Calculations on HCOOH* → HCOO* + H* on Ru(10-15) with harmonic transition-state theory on r2SCAN+rVV10//rev-vdW-DF2 (remark: the same calculation in rev-vdW-DF2 missed its lab check on barriers) yield a log10 of the forward rate constant in s⁻¹ (200 °C) of 9.5, a log10 of the forward rate constant in s⁻¹ (300 °C) of 10.3, a log10 of the forward rate constant in s⁻¹ (400 °C) of 10.9, a log10 of the backward rate constant in s⁻¹ (300 °C, per site at unit coverages) of -2.3 and a log10 of the reaction probability per collision from the gas (300 °C) of 0.0.
Calculations on the reaction CCHCHCHCCHC* → CCHCHCHC* + CHC* on Ir(111) with harmonic transition-state theory on RPBE//rev-vdW-DF2 yield a log10 of the forward rate constant in s⁻¹ (200 °C) of -1.1, a log10 of the forward rate constant in s⁻¹ (300 °C) of 1.7, a log10 of the forward rate constant in s⁻¹ (400 °C) of 3.6 and a log10 of the backward rate constant in s⁻¹ (300 °C, per site at unit coverages) of 0.6.
With harmonic transition-state theory on r2SCAN+rVV10//rev-vdW-DF2, we obtain for the reaction SiI2* → SiI* + I* on Mo(111) (remark: the same calculation in rev-vdW-DF2 missed its lab check on barriers; the path may rise further; only an estimate, as no saddle converged; a reactant or product has no intact minimum; further bonds break past the saddle) a log10 of the forward rate constant in s⁻¹ (200 °C) of 12.2, a log10 of the forward rate constant in s⁻¹ (300 °C) of 12.2, a log10 of the forward rate constant in s⁻¹ (400 °C) of 12.2 and a log10 of the reaction probability per collision from the gas (300 °C) of 0.0.
Calculations on the reaction AlH(N(CH3)2)2* → Al(N(CH3)2)2* + H* on Al/Co-terminated CoAl(110) with harmonic transition-state theory on r2SCAN+rVV10//rev-vdW-DF2 (remark: the same calculation in rev-vdW-DF2 missed its lab check on barriers; the slab's lower magnetic state isn't used) yield a log10 of the forward rate constant in s⁻¹ (200 °C) of 12.7, a log10 of the forward rate constant in s⁻¹ (300 °C) of 13.0, a log10 of the forward rate constant in s⁻¹ (400 °C) of 13.1, a log10 of the backward rate constant in s⁻¹ (300 °C, per site at unit coverages) of 13.1 and a log10 of the reaction probability per collision from the gas (300 °C) of 0.0.
With harmonic transition-state theory on r2SCAN+rVV10//rev-vdW-DF2, we obtain for the SiCH3* + H* → CH4* + Si* step on the Si-terminated (112) facet of tetragonal MoSi2 (remark: the same calculation in rev-vdW-DF2 missed its lab check on barriers; the surface itself rearranges) a log10 of the forward rate constant in s⁻¹ (200 °C, per site at unit coverages) of -11.9, a log10 of the forward rate constant in s⁻¹ (300 °C, per site at unit coverages) of -7.5, a log10 of the forward rate constant in s⁻¹ (400 °C, per site at unit coverages) of -4.4 and a log10 of the backward rate constant in s⁻¹ (300 °C, per site at unit coverages) of -4.7.
With harmonic transition-state theory on r2SCAN+rVV10//rev-vdW-DF2, we obtain for the dissociation step CH3C(C)(CH2)NH2(ad) → CH3C(C)CH2(ad) + NH2(ad) on β-Mo2N(001) with mixed Mo/N termination (remark: the same calculation in rev-vdW-DF2 missed its lab check on barriers) a log10 of the forward rate constant in s⁻¹ (200 °C) of 4.0, a log10 of the forward rate constant in s⁻¹ (300 °C) of 5.9, a log10 of the forward rate constant in s⁻¹ (400 °C) of 7.2 and a log10 of the backward rate constant in s⁻¹ (300 °C, per site at unit coverages) of -0.7.
Calculations on CHCHCCHC* + O* -> CCHCCHC* + OH* on Ni (111) with harmonic transition-state theory on optB88-vdW//rev-vdW-DF2 (remark: the same calculation in rev-vdW-DF2 missed its lab check on barriers) yield a log10 of the forward rate constant in s⁻¹ (200 °C, per site at unit coverages) of -2.4, a log10 of the forward rate constant in s⁻¹ (300 °C, per site at unit coverages) of 0.3, a log10 of the forward rate constant in s⁻¹ (400 °C, per site at unit coverages) of 2.3 and a log10 of the backward rate constant in s⁻¹ (300 °C, per site at unit coverages) of 3.2.
Calculations on the reaction star-C4* → CCC* + C* on Al/Ir-terminated IrAl(110) (star-C4: three bare carbon atoms around a fourth) with harmonic transition-state theory on r2SCAN+rVV10//rev-vdW-DF2 (remark: the same calculation in rev-vdW-DF2 missed its lab check on barriers) yield a log10 of the forward rate constant in s⁻¹ (200 °C) of 5.4, a log10 of the forward rate constant in s⁻¹ (300 °C) of 6.8, a log10 of the forward rate constant in s⁻¹ (400 °C) of 7.8 and a log10 of the backward rate constant in s⁻¹ (300 °C, per site at unit coverages) of -1.3.